Computed values

ZrPtSe4 (space group P2/m, monoclinic), under +2.25% shear between [001] and [010]; PBE+D3(BJ); mean distance to the nearest neighbour: 2.582 Å; shortest distance from Zr to its first shell of neighbours: 2.663 Å; longest distance from Zr to its first shell of neighbours: 2.690 Å
Bi3V3N8 (space group Pm, monoclinic), [100] axis strained by -2.4%, remaining dimensions unchanged; GGA-PBE; mean distance to the nearest neighbour: 1.938 Å; shortest distance from Bi to its first shell of neighbours: 2.209 Å; longest distance from Bi to its first shell of neighbours: 2.322 Å
Zn2SSe (space group P3m1, trigonal), biaxially strained by +1.6% in the (0001) plane, cell otherwise fixed; r²SCAN; mean distance to the nearest neighbour: 2.393 Å; shortest distance from Se to its first shell of neighbours: 2.446 Å; longest distance from Se to its first shell of neighbours: 2.474 Å
VWSSe3 (space group P3m1, trigonal), in the unit cell of TaWSSe3; PBE+D3(BJ); mean distance to the nearest neighbour: 2.483 Å; mean distance from the V site to its 6 nearest neighbours: 2.491 Å
TlI, ultrathin sheet, in-plane strain: +1%, biaxial; GGA-PBE; mean distance to the nearest neighbour: 3.324 Å; height between the outermost atoms: 3.326 Å; shortest distance from Tl to its first shell of neighbours: 3.324 Å; longest distance from Tl to its first shell of neighbours: 3.577 Å
HfSSe (space group R3m, rhombohedral), in the unit cell of MoSSe; PBE+D3(BJ); mean distance to the nearest neighbour: 2.517 Å; mean distance from the Hf site to its 6 nearest neighbours: 2.547 Å
Ge4S6TeSe (space group Pm, monoclinic), in the unit cell of Sn4S6TeSe; PBE+D3(BJ); mean distance to the nearest neighbour: 2.522 Å; mean distance from the Ge site to its 6 nearest neighbours: 2.575 Å
TiYAl2O6 (space group P-3m1, trigonal), under +6.75% shear between [1-100] and [0001]; GGA-PBE; mean distance to the nearest neighbour: 1.929 Å; shortest distance from Al to its first shell of neighbours: 1.859 Å; longest distance from Al to its first shell of neighbours: 1.919 Å
MoFeGa2Ge2 (space group P-4m2, tetragonal), [100] axis strained by +1.6%, remaining dimensions unchanged; LDA; mean distance to the nearest neighbour: 2.500 Å; shortest distance from Fe to its first shell of neighbours: 2.540 Å; longest distance from Fe to its first shell of neighbours: 2.832 Å
Ge2NPO (space group Cc, monoclinic), biaxially strained by +3.6% in the (001) plane, cell otherwise fixed; GGA-PBEsol; mean distance to the nearest neighbour: 1.914 Å; shortest distance from P to its first shell of neighbours: 2.298 Å; longest distance from P to its first shell of neighbours: 2.325 Å
SnSi11 (space group Cm, monoclinic), in the unit cell of GeSi11; GGA-PBEsol; mean distance to the nearest neighbour: 2.335 Å; mean distance from the Sn site to its 4 nearest neighbours: 2.497 Å
LaIrSi3 (space group I4mm, tetragonal), biaxially strained by -3% in the (001) plane, cell otherwise fixed; r²SCAN; mean distance to the nearest neighbour: 2.499 Å; shortest distance from Ir to its first shell of neighbours: 2.356 Å; longest distance from Ir to its first shell of neighbours: 2.366 Å
Si7Ge (space group P-43m), on the lattice of SnSi7; GGA-PBE; mean distance to the nearest neighbour: 2.426 Å; mean distance from the Ge site to its 4 nearest neighbours: 2.460 Å
CdZnSeS (space group Pmm2, orthorhombic), biaxially strained by -3% in the (001) plane, cell otherwise fixed; GGA-PBE; mean distance to the nearest neighbour: 2.411 Å; shortest distance from Zn to its first shell of neighbours: 2.345 Å; longest distance from Zn to its first shell of neighbours: 2.435 Å
Ge2S3Se (space group P3m1, trigonal), in the unit cell of Sn2S3Se; PBE+D3(BJ); mean distance to the nearest neighbour: 2.534 Å; mean distance from the Ge site to its 6 nearest neighbours: 2.541 Å
V2O3 (space group Pnma, orthorhombic), in the unit cell of Ti2O3; GGA-PBE; mean distance to the nearest neighbour: 2.015 Å; mean distance from the V site to its 7 nearest neighbours: 2.101 Å
BaHg2SnO5 (space group P3m1, trigonal), in the unit cell of PbHg2SnO5; r²SCAN+D3(BJ); mean distance to the nearest neighbour: 2.260 Å; mean distance from the Ba site to its 6 nearest neighbours: 2.616 Å
Li4CoF7 (space group F-43m, cubic), (001) in-plane biaxial strain of -0.75%; GGA-PBE (remark: doubtful: the cells may differ in a second way, such as a distortion that only some of them made, so their differences needn't come from the stated change); mean distance to the nearest neighbour: 1.852 Å; shortest distance from Li to its first shell of neighbours: 1.785 Å; longest distance from Li to its first shell of neighbours: 1.902 Å; strain normal to the (001) plane: 1.218 %
19H-SiC (space group P3m1), +1% biaxial strain in the (10-10) plane, other dimensions held; r²SCAN; mean distance to the nearest neighbour: 1.891 Å; shortest distance from C to its first shell of neighbours: 1.890 Å; longest distance from C to its first shell of neighbours: 1.911 Å
TiPtS4 (space group P2/m, monoclinic), in the unit cell of ZrPtS4; PBE+D3(BJ); mean distance to the nearest neighbour: 2.422 Å; mean distance from the Ti site to its 6 nearest neighbours: 2.455 Å
Ga4S3Te3 (space group C2/m, monoclinic), in the unit cell of Sb4S3Te3; r²SCAN+rVV10; mean distance to the nearest neighbour: 2.561 Å; mean distance from the Ga site to its first shell of neighbours: 2.681 Å
Zn2As2O7 (space group C2/m), +2% biaxial strain in the (010) plane, other dimensions held; r²SCAN; mean distance to the nearest neighbour: 1.761 Å; shortest distance from O to its first shell of neighbours: 1.691 Å; longest distance from O to its first shell of neighbours: 1.727 Å
rhombohedral perovskite LaAlO3, biaxially strained by +3% in the (11-20) plane, cell otherwise fixed; LDA; mean distance to the nearest neighbour: 2.033 Å; shortest distance from Al to its first shell of neighbours: 1.913 Å; longest distance from Al to its first shell of neighbours: 1.932 Å
WN2 (space group P-6m2, hexagonal), [1-100] axis strained by +2%, remaining dimensions unchanged; GGA-PBEsol; mean distance to the nearest neighbour: 1.641 Å; shortest distance from N to its first shell of neighbours: 1.417 Å; longest distance from N to its first shell of neighbours: 1.417 Å